r²SCAN+rVV10 gives SiTeS (space group C2/m, monoclinic) a heat of formation of -0.4 eV per atom.
r²SCAN+rVV10 predicts that MoCu3Te4 (space group P-43m, cubic) has a heat of formation of -0.1 eV per atom.